DFT results

We ran r²SCAN with semicore states on an O atom (bonded to 2 In and 2 Zn at 1.95 to 2.61 Å) in amorphous In-Zn oxide (In:Zn = 1:2) (defect-free, quenched sample 6) (remark: such values missed their lab check; a learned potential made the glass) and found that its quadrupole coupling C_Q of ¹⁷O is 1.66 MHz.

We ran LAK on r²SCAN geometries on an O atom (bonded to 1 Ga and 3 Zn; 2.80 Å from the defect) at an O vacancy holding one H (charge +1; as H on metal; the missing O was bonded to 1 Ga and 3 Zn; nearest metals Zn at 1.6 Å, Ga at 2.3 Å, Zn at 2.5 Å, Ga at 3.0 Å and Zn at 3.2 Å) in amorphous oxide with a metal composition of In:Ga:Zn = 1:3:6 (remark: such values missed their lab check; a learned potential made the glass) and found that its quadrupole coupling C_Q of ¹⁷O is 1.75 MHz.

When an O atom (bonded to 4 In; 3.65 Å from the defect) at interstitial H (charge +1; as a hydroxyl; nearest metals In at 2.5 Å, In at 2.5 Å, In at 2.8 Å, In at 3.0 Å and In at 3.1 Å) in amorphous In-Ga oxide (In:Ga = 2:1) is calculated with r2SCAN (remark: such values missed their lab check; a learned potential made the glass), the quadrupole coupling C_Q of ¹⁷O is 1.90 MHz and the field-gradient asymmetry η is 0.86.

We ran LAK on r²SCAN geometries on an O atom (bonded to 1 Ga and 2 Zn; 3.90 Å from the defect) at interstitial H (charge -1; as a hydroxyl; nearest metals Zn at 2.4 Å, Zn at 2.5 Å, Zn at 2.5 Å, Ga at 2.5 Å and Zn at 2.9 Å) in amorphous oxide with a metal composition of In:Ga:Zn = 1:1:2 (remark: such values missed their lab check; a learned potential made the glass; it may ionize in a larger cell; metals trap two of the electrons, and in HSE06 such forms are almost never as stable as charge +1) and found that its quadrupole coupling C_Q of ¹⁷O is 3.80 MHz.

We ran LAK on r²SCAN geometries on an O atom (bonded to 2 Ga and 1 Zn; 3.33 Å from the defect) at an O vacancy (charge 0; the missing O was bonded to 2 Ga and 1 Zn; nearest metals Ga at 1.5 Å, Zn at 1.8 Å, In at 2.5 Å, Ga at 3.0 Å and Zn at 3.2 Å) in amorphous In-Ga-Zn oxide (In:Ga:Zn = 2:3:1) (remark: such values missed their lab check; a learned potential made the glass) and found that its quadrupole coupling C_Q of ¹⁷O is 5.34 MHz.

We ran LAK on r²SCAN geometries on an O atom (bonded to 1 In and 3 Zn; 2.69 Å from the defect) at interstitial H (charge +1; as a hydroxyl; nearest metals Zn at 2.3 Å, Zn at 2.5 Å, Zn at 2.5 Å, Zn at 2.5 Å and In at 2.6 Å) in a-In-Zn-O (cation ratio In:Zn = 1:3) (remark: such values missed their lab check; a learned potential made the glass) and found that its quadrupole coupling C_Q of ¹⁷O is 3.01 MHz.

When an O atom (bonded to 1 In and 3 Zn; 2.53 Å from the defect) at an O vacancy (charge +2; the missing O was bonded to 2 In and 2 Zn; nearest metals Zn at 2.1 Å, In at 2.2 Å, In at 2.3 Å, Zn at 2.4 Å and Zn at 3.2 Å) in amorphous oxide with a metal composition of In:Ga:Zn = 5:1:6 is calculated with HSE06 on r²SCAN geometries (remark: such values missed their lab check; a learned potential made the glass), the quadrupole coupling C_Q of ¹⁷O is 2.13 MHz.

We ran LAK on r²SCAN geometries on an O atom (bonded to 2 Ga and 1 Zn; 3.82 Å from the defect) at interstitial H (charge +1; as a hydroxyl; nearest metals Zn at 2.5 Å, In at 2.7 Å, Zn at 2.7 Å, In at 2.8 Å and In at 3.5 Å) in amorphous oxide with a metal composition of In:Ga:Zn = 2:1:2 (remark: such values missed their lab check; a learned potential made the glass; includes a lasting rearrangement of the glass) and found that its quadrupole coupling C_Q of ¹⁷O is 4.37 MHz.

We ran LAK on r²SCAN geometries on an O atom (bonded to 3 Ga; 3.23 Å from the defect) at interstitial H (charge -1; as a hydroxyl; nearest metals In at 2.5 Å, Ga at 2.6 Å, Ga at 2.6 Å, In at 3.0 Å and Ga at 3.2 Å) in a-In-Ga-O (cation ratio In:Ga = 1:5) (remark: such values missed their lab check; a learned potential made the glass; metals trap two of the electrons, and in HSE06 such forms are almost never as stable as charge +1) and found that its quadrupole coupling C_Q of ¹⁷O is 5.32 MHz.

When an O atom (bonded to 3 In and 1 Zn; 3.11 Å from the defect) at interstitial H (charge +1; as a hydroxyl; nearest metals In at 2.6 Å, Ga at 2.7 Å, In at 2.7 Å, In at 2.9 Å and In at 3.0 Å) in amorphous oxide with a metal composition of In:Ga:Zn = 3:1:1 is calculated with HSE06 on r²SCAN geometries (remark: such values missed their lab check; a learned potential made the glass), the quadrupole coupling C_Q of ¹⁷O is 2.25 MHz.

We ran LAK on r²SCAN geometries on an O atom (bonded to 4 In; 2.49 Å from the defect) at an O vacancy (charge +2; the missing O was bonded to 3 In; nearest metals In at 2.2 Å, In at 2.4 Å, In at 2.6 Å, In at 3.0 Å and In at 3.4 Å) in amorphous In2O3 (a-In2O3) (remark: such values missed their lab check; a learned potential made the glass) and found that its quadrupole coupling C_Q of ¹⁷O is 2.11 MHz.

We ran LAK on r²SCAN geometries on an O atom (bonded to 3 In and 1 Zn; 3.38 Å from the defect) at an O vacancy (charge 0; the missing O was bonded to 1 In, 1 Ga and 2 Zn; nearest metals In at 1.7 Å, Zn at 1.9 Å, Zn at 2.2 Å, Ga at 2.6 Å and In at 3.6 Å) in amorphous oxide with a metal composition of In:Ga:Zn = 3:2:1 (remark: such values missed their lab check; a learned potential made the glass; includes a lasting rearrangement of the glass) and found that its quadrupole coupling C_Q of ¹⁷O is -2.55 MHz.

We ran LAK on r²SCAN geometries on an O atom (bonded to 2 In and 2 Zn; 3.71 Å from the defect) at an O vacancy with one H 3.0 Å away (charge -1; as H on metal; the missing O was bonded to 1 In, 1 Ga and 1 Zn; the metals nearest to the vacant site are Zn at 1.6 Å, In at 2.0 Å, Ga at 2.5 Å, Zn at 3.1 Å and Zn at 3.5 Å) in amorphous phase of InGaZnO4 (270 K/ps quench) (remark: such values missed their lab check; a learned potential made the glass; it may ionize in a larger cell; metals trap two of the electrons, and in HSE06 such forms are almost never as stable as charge +1; includes a lasting rearrangement of the glass) and found that its quadrupole coupling C_Q of ¹⁷O is -2.45 MHz.

We ran r²SCAN with semicore states on an O atom (bonded to 4 Zn at 1.94 to 2.14 Å) in a-In-Zn-O (cation ratio In:Zn = 1:5) (defect-free, quenched sample 4) (remark: such values missed their lab check; a learned potential made the glass) and found that its quadrupole coupling C_Q of ¹⁷O is 1.30 MHz.

When an O atom (bonded to 2 In and 1 Ga; 3.65 Å from the defect) at an O vacancy (charge +2; the missing O was bonded to 2 In and 1 Ga; nearest metals In at 1.4 Å, In at 2.5 Å, Zn at 2.9 Å, Ga at 3.0 Å and Zn at 3.3 Å) in amorphous oxide with a metal composition of In:Ga:Zn = 5:1:3 is calculated with r2SCAN (remark: such values missed their lab check; a learned potential made the glass; includes a lasting rearrangement of the glass), the quadrupole coupling C_Q of ¹⁷O is -2.92 MHz and the field-gradient asymmetry η is 0.70.

We ran r2SCAN on an O atom (bonded to 2 In and 1 Ga; 3.58 Å from the defect) at an O vacancy holding one H (charge +1; as H on metal; the missing O was bonded to 4 In; nearest metals In at 1.9 Å, In at 2.3 Å, In at 2.6 Å, In at 2.8 Å and In at 3.3 Å) in a-In-Ga-O (cation ratio In:Ga = 3:1) (remark: such values missed their lab check; a learned potential made the glass) and found that its quadrupole coupling C_Q of ¹⁷O is 5.54 MHz and its field-gradient asymmetry η is 0.18.

When an O atom (bonded to 4 In at 2.10 to 2.39 Å) in a-In-Zn-O (cation ratio In:Zn = 5:1) (defect-free, quenched sample 6) is calculated with r²SCAN with semicore states (remark: such values missed their lab check; a learned potential made the glass), the quadrupole coupling C_Q of ¹⁷O is -4.24 MHz.

We ran HSE06 on r²SCAN geometries on an O atom (bonded to 2 Ga and 1 Zn; 2.69 Å from the defect) at an O vacancy holding two H (charge 0; as two H on metals; the missing O was bonded to 3 Ga and 1 Zn; nearest metals Ga at 1.7 Å, Ga at 2.0 Å, Ga at 2.4 Å, Zn at 2.7 Å and Ga at 3.5 Å) in amorphous oxide with a metal composition of In:Ga:Zn = 1:4:1 (remark: such values missed their lab check; a learned potential made the glass) and found that its quadrupole coupling C_Q of ¹⁷O is 5.06 MHz.

We ran LAK on r²SCAN geometries on an O atom (bonded to 2 Ga and 1 Zn; 3.73 Å from the defect) at an O vacancy holding one H (charge +1; as H on metal; the missing O was bonded to 2 Ga and 1 Zn; nearest metals Ga at 2.1 Å, Zn at 2.4 Å, Ga at 2.5 Å, Ga at 2.6 Å and Zn at 3.2 Å) in amorphous Ga-Zn oxide (Ga:Zn = 2:1) (remark: such values missed their lab check; a learned potential made the glass) and found that its quadrupole coupling C_Q of ¹⁷O is 3.47 MHz.

We ran HSE06 on r²SCAN geometries on an O atom (bonded to 2 Ga and 1 Zn; to 3 Ga and 1 Zn without the defect; 3.45 Å from the defect) at an O vacancy (charge +2; the missing O was bonded to 1 Ga and 2 Zn; nearest metals Zn at 1.9 Å, Ga at 2.2 Å, Zn at 2.6 Å, Ga at 3.2 Å and Ga at 3.9 Å) in a-Ga-Zn-O (cation ratio Ga:Zn = 1:2) (remark: such values missed their lab check; a learned potential made the glass; includes a lasting rearrangement of the glass) and found that its quadrupole coupling C_Q of ¹⁷O is 5.36 MHz.

When an O atom (bonded to 1 In and 3 Zn; 2.62 Å from the defect) at interstitial H (charge +1; as a hydroxyl; nearest metals Zn at 2.5 Å, Zn at 2.5 Å, Zn at 2.5 Å, In at 2.7 Å and In at 2.8 Å) in a-In-Zn-O (cation ratio In:Zn = 1:1) is calculated with r2SCAN (remark: such values missed their lab check; a learned potential made the glass; includes a lasting rearrangement of the glass), the quadrupole coupling C_Q of ¹⁷O is 2.31 MHz and the field-gradient asymmetry η is 0.53.

We ran r2SCAN on an O atom (bonded to 3 In and 1 Zn; 3.32 Å from the defect) at interstitial H (charge +1; as a hydroxyl; nearest metals In at 2.6 Å, In at 2.6 Å, In at 2.6 Å, In at 2.7 Å and Zn at 2.8 Å) in a-In-Zn-O (cation ratio In:Zn = 2:1) (remark: such values missed their lab check; a learned potential made the glass; includes a lasting rearrangement of the glass) and found that its quadrupole coupling C_Q of ¹⁷O is -2.25 MHz and its field-gradient asymmetry η is 0.68.

When an O atom (bonded to 1 In and 2 Ga at 1.82 to 2.17 Å) in a-In-Ga-O (cation ratio In:Ga = 1:2) (defect-free, quenched sample 3) is calculated with LAK on r²SCAN geometries (remark: such values missed their lab check; a learned potential made the glass), the quadrupole coupling C_Q of ¹⁷O is 4.09 MHz.

When an O atom (bonded to 3 Ga at 1.85 to 1.95 Å) in amorphous Ga2O3 (a-Ga2O3) (defect-free, quenched sample 5) is calculated with r²SCAN with semicore states (remark: such values missed their lab check; a learned potential made the glass), the quadrupole coupling C_Q of ¹⁷O is 4.92 MHz.